First-principles data

| formula | space group | case | theory | remark | result |
|---|---|---|---|---|---|
| MoCr2 | Fd-3m, cubic | W_Cr defect, substitution level 1/16 | LAK | - | density of states within about 0.4 eV of the Fermi energy 1.125 states/eV per atom |
| Nb2VC2 | - | slab model of the (001) surface, thickness ≈ 11 Å, indices referred to the ordered cell, Cr substituted for the outermost V | r2SCAN | - | net magnetic moment μ 0.37 Bohr magnetons per atom |
| V11Co | Immm, orthorhombic | - | r²SCAN+rVV10 | - | average volume per atom 12.8 Å³ per atom |
| La2ScTe2S2 | I4/mmm, tetragonal | - | r²SCAN+SOC | - | density of states within about 0.4 eV of the Fermi energy 0.769 states/eV per atom |
| In5GaSb6 | P2, monoclinic | V_Sb⁰ defect (next to 1 Ga and 3 In), 24-atom cell, chemical potentials of the pure elements | PET-MAD-S 1.6 (machine-learned potential) | - | defect formation enthalpy ΔH_f 2.45 eV |
| Sc2ZrAl6 | P6/mmm, hexagonal | - | r2SCAN | - | density of states within about 0.4 eV of the Fermi energy 0.344 states/eV per atom |
| HfPd2In | P4/mmm | neutral Hf-on-Pd antisite, 32-atom cell, from the pure elements | SevenNet-0 (machine-learned potential) | - | defect formation enthalpy ΔH_f 1.18 eV |
| NaLi2Lu3Rh3Sb3 | Imm2, orthorhombic | - | r2SCAN | - | isotropic aggregate V_S 2.361 km/s; θ_D from the mean sound velocity 299.4 K |
| CdI2-type silicon disulfide | - | Mn_Si defect, substitution level 1/9 | r²SCAN+rVV10 | - | net magnetic moment of the simulation cell (spin only) 3 μ_B; largest local spin magnetic moment μ_spin 3.104 μ_B |
| La5Pt2Sn | Fmmm, orthorhombic | V_La⁰ defect (site 1 of 3), simulation box of 32 atoms | mBEEF | - | density of states within about 0.4 eV of the Fermi energy 0.965 states/eV per atom |
| LiTiP2O7 | P21 | Ge substituting for P (site 2 of 2), 1 in 8 | r2SCAN | - | net magnetic moment of the simulation cell (spin only) 3 μ_B; largest local spin magnetic moment μ_spin 0.720 μ_B |
| Pb2CdSnTe4(110) slab | P4mm, tetragonal | 9.5 Å thin film | HSE06 | - | E_vac − E_CBM 3.87 eV |
| NbO | - | (110) film, about 10 Å thick, with W for the outermost Nb | LDA | - | vacuum work function 4.41 eV |
| Ta2VO6 | C2/m | neutral Ta vacancy, 36-atom cell | vdW-DF-C09 | - | net magnetic moment of the simulation cell (spin only) 7 μ_B; largest local spin magnetic moment μ_spin 1.919 μ_B |
| CsClF | I4/mmm, tetragonal | - | HISS | - | computed band gap 5.85 eV |
| Cu2ZnGeS2Se2 | Fmm2, orthorhombic | Ar_i⁰ defect, 40-atom cell, chemical potentials of the pure elements | mBEEF | doubtful: it includes the strain energy of another functional's geometry | defect formation enthalpy ΔH_f 4.06 eV |